Within r²SCAN, CuNi [Amm2] is found to have a formation energy from the elements of 0.07 eV/atom.

Sn3ZrS6Te2 [P3m1] was studied in r2SCAN+D3(BJ), where its formation energy from the elements equals -0.72 eV/atom.

Within PBEsol, Ca2HfZrSbP3 [Pm] is found to have a cell volume per atom of 21.9 A^3/atom.

Within PET-OMat-S (machine-learned potential), Mo6WCo [C2/m] (remark: not the ground state) is found to have a cell volume per atom of 15.3 A^3/atom.

Within HISS+SOC, Zn4BeSeTe4 [R3m] is found to have a calculated Eg^dir of 1.834 eV.

Within SCAN, Al2AsSb [P-4m2] is found to have a bulk modulus B of 65 GPa.

CeZrPd2Sb2 [P-3m1] was studied in MACE-MPA-0 (machine-learned potential) (remark: not the ground state), where its lowest ω_opt(Γ) (< 0 if imaginary) equals 65.62 cm-1.

InGaPAs [Pmm2] was studied in PBEsol, where its cell volume per atom equals 23.9 A^3/atom.

Ti2C [Fd-3m] was studied in r²SCAN, where its cell length a equals 8.621 Å, its theoretical density equals 4.468 g/cm3 and its avg. NN distance rNN equals 2.102 Å. As measured, Ti2C (Fd-3m) has a = 8.6 Å (ordered carbon vacancies, 33 at.% C).

Within SG4, BeHg2CdTe4 [I-4] is found to have a calculated Eg^dir of 0.484 eV.

Within r²SCAN, Zn2SnGeP4 [I-4] is found to have a cell volume per atom of 21.2 A^3/atom.

Within PET-OMat-S (machine-learned potential), CdAgNaS2 [P3m1] is found to have a c44 of 8.00 GPa, a νH of 0.321, a longitudinal wave speed cL in a polycrystal of 3.346 km s⁻¹, an aggregate shear-wave velocity VS of 1.720 km s⁻¹ and a Debye temperature derived from elastic moduli of 202.7 K.